First-principles data

| compound | space group | theory | result |
|---|---|---|---|
| potassium uranium neptunium selenide K$_{2}$UNp$_{2}$Se$_{6}$ | C2/m | r²SCAN+rVV10 shifted to the HSE06 gap | computed absorption onset relative to the band gap 0.24 eV; photon energy hν at the 10 per micron onset of direct absorption 2.00 eV; direct absorption coefficient at 589 nm 40 per μm; maximum theoretical PV efficiency for a 0.5-micrometer-thick absorber (direct absorption only) 19.1 % |
| yttrium manganese selenide Y$_{4}$MnSe$_{7}$ | Cm | r²SCAN+rVV10 | largest sphere-integrated spin magnetic moment 4.39 Bohr magnetons |
| La$_{3}$Ge$_{2}$S$_{8}$I | C2/c | r²SCAN+rVV10 | volume 25.1 Å³/atom |
| La-Ru-Zn compound La$_{2}$RuZn$_{2}$ | C2/m | r2SCAN meta-GGA | elastic constant C$_{46}$ -9.9 GPa |
| Mg-In-Sn compound Mg$_{4}$In$_{5}$Sn$_{2}$ | P2/m | r2SCAN meta-GGA | computed energy band gap 0.00 eV |
| β-diplatinum silicide | - | r2SCAN meta-GGA | C$_{abs}$/V of a small sphere in water (400–700 nm) 12 μm²/μm³; C$_{abs}$/V of a small sphere in water (700–1350 nm) 3.3 μm²/μm³ |
| cesium chromium sulfide CsCr$_{3}$S$_{5}$ | C2/m | r2SCAN meta-GGA | electron effective mass 1.50 m0 |
| Sr2ZnGa | P4/mmm | r2SCAN meta-GGA | spectral width of the hyperbolic regime 0.00 eV; mean imaginary dielectric constant ε₂ due to interband transitions at wavelengths of 800 to 2500 nm 31 |
| barium manganese iridium oxide Ba$_{2}$MnIrO$_{6}$ | Fm$\bar{3}$m | HSE06 hybrid DFT | magnitude of the largest Mn magnetic moment within atomic spheres 4.16 Bohr magnetons; magnitude of the largest Ir magnetic moment within atomic spheres 1.16 Bohr magnetons; magnitude of the largest O magnetic moment within atomic spheres 0.15 Bohr magnetons |
| Mg-Zr-Rh compound Mg$_{3}$ZrRh$_{2}$ | Amm2 | r2SCAN meta-GGA | first-neighbor distance r(Zr–Rh) 2.66 Å; first-neighbor distance r(Mg–Rh) 2.69 Å |
| zinc thioaluminate | I$\bar{4}$ | r²SCAN shifted to the HSE06 gap | photon energy hν at the 1 per micron onset of direct absorption 4.45 eV; computed absorption onset relative to the band gap 0.16 eV; photon energy hν at the 10 per micron onset of direct absorption 5.08 eV; direct absorption coefficient at 589 nm 0.00 per μm; maximum theoretical PV efficiency for a 0.5-micrometer-thick absorber (direct absorption only) 0.0 % |
| copper(II) bromide | C2/m | r²SCAN+U+rVV10 | 3d orbital population per Cu atom (occupied states) 9.5; Cu 3d-band center vs. VBM (occupied states) -3.44 eV; 4p orbital population per Br atom (occupied states) 5.4; Br 4p-band center vs. VBM (occupied states) -2.22 eV |